1. Pt$_{17}$NiS$_{36}$ [P-1, #2]: HSE06+D3 magnetic moment 0.00 μB/atom
2. Zr2Ga3 [Fdd2], interstitial N: DFT (r2SCAN) change in total magnetic moment of the cell on adding one N atom 0.00 μ_B
3. WAcN$_3$ [R3m, #160], (11-20) surface plane: DFT (r2SCAN) (remark: may be polar) surface energy 2.43 J m-2
4. GaRbTe$_2$ [C2/c, #15]: r²SCAN+rVV10 V/N 36.8 Å³ per atom
5. YSbO3 [R-3]: r²SCAN+U density ρ 4.52 g cm⁻³
6. Ir$_2$SrSi$_2$ [P4/nmm, #129], (001) surface plane, another cut: DFT (r2SCAN) surface energy 1.23 J m-2
7. NaNbTe2 [P-6m2]: hybrid DFT (HSE06) calculated energy band gap 0.69 eV
8. Ta$_3$TiCd$_3$TlO$_{14}$ [R-3m, #166]: G0W0 from r²SCAN one-shot GW band gap 2.65 eV
9. Ni4Ga3Ge4 [R-3m], interstitial H: DFT (r2SCAN) change in total magnetic moment of the cell on adding one H atom 0.00 μ_B
10. HgYKTe$_3$ [Cmcm, #63]: r²SCAN+rVV10 E$_{form}$ -1.15 eV per atom
11. Bi$_2$SrO$_4$ [C2/c, #15]: PET-MAD corrected by r²SCAN+U, by classical dynamics (remark: from a line fitted to a curved Arrhenius plot) Arrhenius activation energy of oxygen diffusivity with 2% of oxygen sites unoccupied from MD simulations using a DFT-corrected machine-learning potential 0.90 eV
12. Ga$_2$Cu$_2$Li$_4$Cs$_4$Se$_5$S$_3$ [C2, #5]: DFT (r2SCAN) rigidity modulus 17 GPa, Young's modulus (Y) 42 GPa
13. AlCsS$_4$ [P4/ncc, #130]: hybrid DFT (HSE06) calculated smallest direct band-gap energy E$_g$,dir 3.22 eV, calculated E$_g$^SOC 3.05 eV
14. NbTaK$_2$O$_6$ [P4mm, #99]: DFT (r2SCAN) magnetic moment 0.00 μB/atom
15. GaCoGe [Pnma, #62], (102) surface plane, no spin: DFT (r2SCAN) surface energy 0.99 J m-2
16. LaYPd5Si2 [P4/mmm], (102) surface: DFT (r2SCAN) vacuum work function 3.93 eV
17. WTaRu$_2$O$_8$ [Imm2, #44]: DFT (r2SCAN) incompressibility 254 GPa
18. B1 CdSe: hybrid DFT (HSE06) magnetic moment 0.00 μB/atom
19. SnHfB [P-3m1, #164]: DFT (r2SCAN) magnetic moment 0.00 μB/atom
20. FeMnSi$_2$N$_4$ [Pc, #7]: DFT (r2SCAN) density ρ 4.40 g cm⁻³, decomposition energy (negative if stable) 40 meV atom⁻¹, energy of cohesion 5.43 eV per atom
21. Au$_8$PtSc [P4/m, #83]: DFT (r2SCAN) magnetic moment 0.00 μB/atom
22. Sr$_4$As$_2$O [I4/mmm, #139]: DFT (r2SCAN) V/N 27.4 Å³ per atom
23. AuCu$_2$O$_3$ [P2/m, #10]: DFT (r2SCAN) density ρ 8.52 g cm⁻³, decomposition energy (negative if stable) 102 meV atom⁻¹, energy of cohesion 3.77 eV per atom, DOS at the Fermi level 0.17 per eV per atom
24. Sn$_5$Sb$_6$ [R-3m, #166]: DFT (r2SCAN) V/N 29.6 Å³ per atom